InP [#216], Mn_In substitutional defect at a 90° Shockley partial with P core, Burgers vector 1/6⟨112⟩, line along ⟨110⟩, glide plane (111), core structure: glide set, with the double-period reconstruction, one defect per 16.7 Å of line | dielectric-dependent r²SCAN hybrid on r²SCAN geometries (remark: the same calculation in r2SCAN missed its lab check in Si; includes the potential of a charged line, which depends on the cell) | defect–dislocation binding energy for q = -1, positive for attraction: 0.56 eV
CH3O on the Ru(0001) surface at a 2,3-dimethyl-1,3-butadiene precoverage of 1.3 molecules nm⁻², 1.59 nm² cell, dmbd: 2,3-dimethylbutadiene | rev-vdW-DF2 | q_ads (Bader): -0.51 e | Δφ on adsorption: -0.16 eV | largest harmonic frequency of the adsorbed species: 2982 cm-1
YAl3N4 [#8], Ce_Y defect, an ordered alloy | hybrid DFT (HSE06) (remark: not checked against measurements) | E_ZPL (hole capture, initial charge 0): 2.28 eV | reorganization energy for hole capture by the q = 0 defect: 0.59 eV | average phonon energy ⟨ħω⟩ for hole trapping at a defect of charge 0: 86 meV | lower-bound estimate of the Huang–Rhys parameter S for hole trapping in charge state 0: 6.8 | classical activation barrier to radiationless hole capture at a centre of charge 0: 1.22 eV | peak emission energy Eem for hole capture at charge 0 (if radiative): 1.69 eV
Ti2AlC [P63/mmc], Cd migration by the vacancy mechanism, on Al's site, paired with a vacancy of Al | DFT (r2SCAN) (remark: this method missed its lab check) | activation energy for diffusion with a frozen-in vacancy concentration: 0.73 eV
perovskite SrZrO3 with 6 Sn for Zr in 8 formula units, one quasi-random cell, stress-free, space group P21/m, pseudocubic axes a ≤ b ≤ c, single domain at 0 K and fixed strain | DFT-PBEsol (remark: not checked against measurements) | large-signal permittivity along b over ±1 MV/cm: 21.4 | induced dipole moment per unit volume along b in a 1 MV/cm field: 1.81 μC/cm² | stored energy density at 1 MV/cm along the b axis: 0.90 J/cm³
the reaction AlCl3* → AlCl2* + Cl* on Al/Ni-terminated NiAl(110) precovered with 3.2 CH2CHCH2 per nm², 0.94 nm² cell | RPBE//rev-vdW-DF2 (remark: the surface itself rearranges; any barrier to entering the layer is left out) | apparent activation energy relative to the gas-phase reactant: 0.22 eV
Nb [#229], in shear on (110) along [001], other stresses relaxed | DFT (r2SCAN) (remark: the structure may change to another form before the highest stress) | deformation energy (21% strain in shear): 56.3 meV atom⁻¹ | deformation energy (24.5% strain in shear): 89.4 meV atom⁻¹ | deformation energy (28% strain in shear): 133.4 meV atom⁻¹ | deformation energy (31.5% strain in shear): 188.2 meV atom⁻¹
otherwise bare Si(001)-2×1 surface with a full top layer of Ge atoms, neutral Te atom on Si's site, 2.36 nm² cell | r²SCAN+rVV10 (remark: includes a rearrangement of the surface) | average length of the Te–host bonds in the third atomic layer, directly beneath a dimer row: 2.60 Å | mean Te–host bond length at a layer-4 site under a dimer row: 2.73 Å
non-crystalline In–Ga–Zn oxide with [In]:[Ga]:[Zn] = 2:3:1, 12 Zn atoms, defect-free, quenched sample 7 | DFT (r2SCAN) (remark: not checked against measurements; a learned potential made the glass) | std dev of initial-state ΔBE(Zn 1s) over atomic sites: 0.18 eV | lowest initial-state Zn 1s core-level shift (CLS) with respect to the mean binding energy: -0.31 eV | initial-state EB,max − ⟨EB⟩ for the Zn 1s level of these atoms: 0.21 eV
a-InGaZnO4 model prepared by cooling at 3 K/ps, Ga atom (bonded to 4 O; 3.69 Å from the defect) at an O vacancy holding one H (charge -1; as H on metal; the missing O was bonded to 1 In, 1 Ga and 1 Zn; nearest metals Zn at 1.7 Å, In at 2.0 Å, Ga at 2.6 Å, Ga at 3.4 Å and Ga at 3.6 Å) | DFT (r2SCAN) (remark: such values missed their lab check; a learned potential made the glass; metals trap two of the electrons, and in HSE06 such forms are almost never as stable as charge +1) | C_Q (e²qQ/h) of ⁷¹Ga: 14.4 MHz | EFG tensor asymmetry: 0.71
amorphous Ga-Zn oxide (Ga:Zn = 2:1), O atom (of a hydroxyl; neighbours Ga at 1.94 Å (which has 5 O), Ga at 2.01 Å (5 O); H at 0.983 Å; 0.98 Å from the defect) at interstitial H (charge +1; as a hydroxyl; nearest metals Ga at 2.4 Å, Ga at 2.5 Å, Zn at 2.8 Å, Zn at 2.9 Å and Zn at 3.3 Å), 1 eV broadening, energy scale calibrated to ZnO's measured peak | LAK with a full core hole on r²SCAN geometries (remark: such values missed their lab check; a learned potential made the glass; includes a lasting rearrangement of the glass) | photon energy at which the O K-edge absorption cross section first reaches 0.25 Mb: 533.92 eV | normalized first moment of the O K-edge XAS spectrum over 528–548 eV: 539.43 eV | O K-edge XANES peak energy (peak 1 of 2): 537.1 eV | position of the 2nd of 2 oxygen K-edge absorption peaks: 544.9 eV
TiSi [Pnma], K migration by the vacancy mechanism, on Si's site, paired with a vacancy of Si, axes b < c < a | DFT (r2SCAN) (remark: this method missed its lab check; an upper bound) | activation energy for diffusion with a frozen-in vacancy concentration: 0.75 eV
Ru(chd) adsorbed on Al/Ru-terminated RuAl(110), chd: 1,3-cyclohexadiene | rev-vdW-DF2 | q_ads (Bader): -0.38 e | work function change upon adsorption at one adsorbate per 1.01 nm²: -0.69 eV | largest harmonic frequency of the adsorbed species: 3094 cm-1
alpha-Ge, S_Ge-Va_Ge complex, at the measured lattice, charge -1, spin 1/2, about Cs symmetry, nucleus: Ge with 4 Ge at 2.46 to 2.53 Å, 2.53 Å from the atom with the most spin, mean of 2 alike | DD-PBE0 on HSE06 geometries (remark: probably depends on the cell's size; sensitive to the k-mesh; the isotropic part lacks core polarization) | isotropic component of the germanium-73 hyperfine tensor: -23.6 MHz | anisotropic ⁷³Ge hyperfine coupling constant b (A∥ = a + 2b): -3.04 MHz
(0001)-oriented hexagonal La2O3 with a hydroxylated surface carrying 10.0 OH sites per nm², Zr atom (in C9H24N3Zr; bonded to 3 N, and to 2 O of the surface) of the adsorbed product of the step O-H* + Zr(NEtMe)4 → O-Zr(NEtMe)3* + HNEtMe, coverage 0.83 per nm² | r²SCAN on r²SCAN+rVV10 geometries (remark: one of several forms of this termination; the surface is metastable, as it has a lower form; the product may have lower forms; a little less sure, as it converged slowly) | net Bader charge of the core-ionized zirconium atom, core-hole charge included: 2.43 e | change in adsorbate Bader electron population from the ground state to the core-hole state (overestimates electron transfer): 0.36
Ti(N(CH3)2)3Cp adsorbed on N/Ti-terminated TiN(100) | detailed balance with unit sticking on r²SCAN+rVV10//rev-vdW-DF2 (remark: the same calculation in rev-vdW-DF2 missed its lab check on binding energies) | log10 of the thermal desorption rate constant k_des in s⁻¹ at 200 °C: 4.1 | log10 of the thermal desorption rate constant k_des in s⁻¹ at 300 °C: 7.2 | log10 of the thermal desorption rate constant k_des in s⁻¹ at 400 °C: 9.4
the aqueous cleavage of the Si-O bond of SiF3-OSi(OH)3 (a cluster model of SiO2) by HF2⁻, 2 further explicit waters, etchant at 1 mol/L, associative path | ωB97M-V/C-PCM//B3LYP-D4 (remark: this method missed its lab check; the vibrations don't confirm a saddle) | G_rel of the 1st TS (forming Si–F bond, 25 °C, zero at separated reactants): 8.1 kJ mol⁻¹
Pt [#225], open step edge parallel to [11-2] between (111) terraces, unreconstructed, one layer high | LDA on rescaled PBEsol geometries (remark: not checked against measurements; fitted to a few narrow terraces) | A in the step energy per length β(w) = β0 + A/w² (w = terrace width): 1451 meV Å
wurtzite AlN, C_N-C_N complex, charge +1, spin 1/2, about Cs symmetry, nucleus: Al with 3 N at 1.86 to 1.91 Å and 1 C at 2.16 Å, 2.16 Å from the atom with the most spin, mean of 2 alike | r²SCAN on HSE06 geometries (remark: this charge is never the stable one) | aluminum-27 nuclear quadrupole coupling eQV_zz/h: 7.68 MHz | N↑ − N↓ in the atom's Voronoi cell: 0.054 electrons
4H-SiC, B_Si-Cl_C complex, 4H polytype, charge 0, on the C site with 4 Si at 1.88 to 1.90 Å and the Si site with 4 C at 1.88 to 1.89 Å, atom: Cl with 3 Si at 2.19 to 2.62 Å and 1 B at 2.37 Å, part of the defect | DFT (r2SCAN) | ground-state q_Bader(Cl): -0.85 e
anti-aligned bilayer GeI2 under interlayer sliding (initial stacking AbC AcB, final stacking AbC BaC), sites lettered from the bottom, anions in capitals | rev-vdW-DF2 (remark: not checked against measurements; sensitive to the choice of valence shells) | shear domain wall energy γDW from the Frenkel-Kontorova model: 0.424 eV/nm | tensile domain wall energy (Frenkel-Kontorova model): 0.689 eV/nm | Frenkel–Kontorova width of a tensile-type domain wall: 4.70 nm
wurtzite GaN [#186], As_N-Li_Ga complex, charge -1, spin 1/2, about C3v symmetry, nucleus: Li with 3 N at 1.96 Å, 1 As at 2.39 Å and 3 Ga at 2.64 Å, part of the defect, 2.39 Å from the atom with the most spin | PBEsol on HSE06 geometries | ⁷Li isotropic hyperfine coupling constant: 0.89 MHz | ⁷Li dipolar hyperfine coupling T (A∥ = a_iso + 2T): 1.51 MHz | ⁷Li quadrupole coupling constant (QCC): -0.35 MHz | N↑ − N↓ in the atom's Voronoi cell: 0.039 electrons
aqueous cleavage of the Ge-O bond of Ge(GeH3)3-OGeH3 (a cluster model of germanium's native oxide) by acid hydrolysis with H3O⁺, 3 further explicit waters, etchant at 1 mol/L, associative path | LC-ωPBE-D3(BJ)/SMD//B3LYP-D4 (remark: this method missed its lab check) | relative Gibbs energy of the pre-reactive complex (25 °C, separated reactants as zero): 14.2 kJ mol⁻¹ | ΔG(INT) vs. separated reactants (adduct, 25 °C): 24.2 kJ mol⁻¹ | Gibbs free energy of TS2 (Ge–O bond cleavage with H transfer) relative to the separated reactants at 25 °C: 20.2 kJ mol⁻¹ | product-complex free energy at 25 °C, referenced to the free reactants: 18.3 kJ mol⁻¹
α-Al2O3, Mo_Al defect, charge +1, spin 1, about C1 symmetry, nucleus: Al with 6 O at 1.85 to 1.97 Å, 3.28 Å from the atom with the most spin | r²SCAN on HSE06 geometries | aluminum-27 nuclear quadrupole coupling eQV_zz/h: 1.70 MHz | N↑ − N↓ in the atom's Voronoi cell: 0.006 electrons
reaction Al(C2H5)(dmap)* → Al(C2H5)* + dmap* on Al/Cu-terminated η2-CuAl(001) (axes b < c < a), dmap: 1-dimethylamino-2-propoxide | r²SCAN+rVV10//rev-vdW-DF2 (remark: this method puts whole depositions too far uphill) | surface reaction energy ΔE, each adsorbate in its own cell: 0.58 eV
non-crystalline In–Ga–Zn oxide with [In]:[Ga]:[Zn] = 5:1:3, Zn atom (bonded to 4 O; 2.97 Å from the defect) at an O vacancy (charge 0; the missing O was bonded to 3 In and 1 Zn; nearest metals Zn at 1.7 Å, In at 2.0 Å, In at 2.2 Å, In at 2.8 Å and Zn at 3.0 Å) | LAK on r²SCAN geometries (remark: such values missed their lab check; a learned potential made the glass; it may ionize in a larger cell) | electric quadrupole interaction constant C_Q(⁶⁷Zn): -27.8 MHz
[Pd(C2H3O2)(OH)(H2O)2] in water, square planar, singlet, ligand bound by 1 carboxyl O; ligand, in any protonation state: acetate | B3LYP-D4/C-PCM with no outer waters | internuclear distance between the most positively charged H and the O bonded to it: 0.973 Å | vibrational ZPE: 300.3 kJ mol⁻¹ | Pd coordination number: 4
vacant Si site near the boundary between SiO2 and a Si(111) substrate, 1.9 Å into the Si from interface 1, at a site bonded to 4 Si | hybrid DFT (HSE06) (remark: one site in one model) | net spin polarization N↑ − N↓ in charge state +2: 0.00 μ_B | smallest Si-Si interatomic distance across the vacant site (charge state +2): 2.78 Å
uncovered (110) surface of GeO2 with the rutile structure, ordered monolayer of the carboxylic acid C7H6O2 (R-COOH → RCOO* + H*, R = phenyl, H* on a surface anion) | r²SCAN+rVV10 on rev-vdW-DF2 geometries (remark: this kind of calculation missed its lab check; sensitive to the slab's thickness) | packing density with the lowest energy per molecule among 2.8, 3.74 and 4.2: 2.80 molecules/nm²
bimolecular oxidative-addition reaction between NiCl2(g) and SiHCl3(g) producing NiH(SiCl3)Cl2(g) | ωB97M-V//ωB97X-D3(BJ) (remark: this method missed its lab check on transition metals' reaction enthalpies; a species has a lower, rearranged form; a species has a lower isomer; a species is a high-lying quintet, not what would really form) | heat of reaction ΔH at 298 K: 349.9 kJ mol⁻¹ | Gibbs free energy of the products relative to the reactants at 100 °C and 1 bar: 390.5 kJ mol⁻¹ | Gibbs free energy of the products relative to the reactants at 200 °C and 1 bar: 402.7 kJ mol⁻¹ | Gibbs free energy of the products relative to the reactants at 300 °C and 1 bar: 414.9 kJ mol⁻¹ | Gibbs free energy of the products relative to the reactants at 400 °C and 1 bar: 426.9 kJ mol⁻¹
cubic GaAs, Ta_i defect, in its lowest form at each charge | hybrid DFT (HSE06) | (2+/1+) double donor level above the valence band: 0.89 eV | pressure dependence of the (+2/+1) level above EV, d(ET − EV)/dP: -17 meV/GPa | pressure dependence of the (+2/+1) level depth below EC, d(EC − ET)/dP: 134 meV/GPa
CH3C(CH)(O)O + O → CH3C(C)(O)O + OH reaction with all species adsorbed on Ir(100) | rev-vdW-DF2 (remark: this method missed its lab check) | ΔE‡ from the separately adsorbed reactants: 0.74 eV